r²SCAN+rVV10 gives the etch step (*O)2SiF2 + HF(g) + NH3(g) → (*O)SiF3 + *OH + NH3(g) (HF breaking the Si-O back bond, with NH3 as the proton's relay; once the site has reacted with 2 HF) on adsorbate-free α-quartz SiO$_{2}$(0001) terminated by siloxane bridges (cell area 1.44 nm²) (remark: one edge is a state of the slab's back) a computed E$_{gap}$ (thin slab, incl. surface states, before reaction) of 6.34 eV and a computed band gap E$_{g}$ of the thin slab after reaction (surface states included, any gas-phase product removed) of 6.26 eV. r²SCAN+rVV10 predicts that the reaction Si-H* + SiH3(NiPr2) → Si-NiPr2* + SiH4 (ligand's swap with surface hydrogen) on H-terminated Si(100)-(2×1) with one H per dimer atom (cell area 1.18 nm²) (remark: its k-points omit Γ, so the gap may be too wide) has a computed energy gap of the unreacted thin slab including surface states of 1.69 eV, a computed thin-slab band gap including surface states at the transition state of 1.69 eV and a computed band gap of the thin slab after the reaction step (surface states included, any gas-phase product removed) of 1.61 eV.